compound  symmetry  method  remark  ΔHf [eV per atom]
Pb2TeSe4S2  C2  mBEEF  doubtful: it includes the strain energy of another functional's geometry  -0.01
V3W2 intermetallic  R-3m  PET-OMAD-S (machine-learned potential)  -  -0.08